DFT results

Calculations on AlTeI [P2_1/c, #14] with r2SCAN+rVV10 yield a formation energy per atom of -0.6 eV per atom.

With DFT (r2SCAN), we obtain for Ca2Ir2Cu [C2/c, #15] a formation energy per atom of -0.3 eV per atom.

Calculations on Pb16CrZr15O48 [P1, #1] with DFT (r2SCAN) yield a formation energy per atom of -2.6 eV per atom.

Calculations on Nb3Bi [Pm-3n] with DFT (r2SCAN) yield a formation energy per atom of 0.0 eV per atom.

Calculations on SrAg6Si2 [P4/mmm, #123] with DFT (r2SCAN) yield a formation energy per atom of -0.2 eV per atom.

Calculations on Na2ZrN2 [P-3m1] with DFT (r2SCAN) yield a formation energy per atom of -0.9 eV per atom.

Calculations on Ba3Pt2O7 [Cc] with r2SCAN+rVV10 yield a formation energy per atom of -1.9 eV per atom.

With r2SCAN+rVV10, we obtain for Ag2GeTe2Se [Cmc2_1, #36] a formation energy per atom of -0.1 eV per atom.

Calculations on Th3RuTe2 [C2/m, #12] with r2SCAN+rVV10 yield a formation energy per atom of -1.1 eV per atom.

Calculations on NiAl7Ru8O32 [P-1] with DFT (r2SCAN) yield a formation energy per atom of -1.9 eV per atom.

Calculations on Ga3SiCN3 [Pmn2_1, #31] with r2SCAN+rVV10 yield a formation energy per atom of -0.6 eV per atom.

Calculations on BaPd2Au3 [P6/mmm, #191] with DFT (r2SCAN) yield a formation energy per atom of -0.6 eV per atom.